Computed values

GGA-PBEsol gives TaNbSb4 [P2/c] (2 + 2 superlattice) a mean Ta–neighbor distance (9 nearest neighbors) of 2.915 Å and a mean Nb–neighbor distance (9 nearest neighbors) of 2.914 Å.